DFT results

According to r2SCAN+rVV10, C18H16N2 (space group P-1) has a rate of change of the band gap with pressure of -132 meV/GPa, a calculated bandgap volume deformation potential α_V of 1.63 eV, a calculated dE_g^dir/d ln V of 0.98 eV and an inverse volume compressibility of 12.4 GPa.
According to DFT-r2SCAN, Sc2Co2Si2C (space group No. 12) has a density of states at the Fermi level of 0.56 per eV per atom.